When TaAlCu₄ in #216 is calculated with HISS, the lowest optical phonon at the zone centre (negative if imaginary) is 67.53 cm⁻¹.

When BeCN₂ in #119 (+2% uniaxial strain along [001]) is calculated with GGA-PBEsol, the lowest optical phonon at the zone centre (negative if imaginary) is 354.2 cm⁻¹ and the lattice thermal conductivity across the c axis at 300 K is 67.48 W/(m K).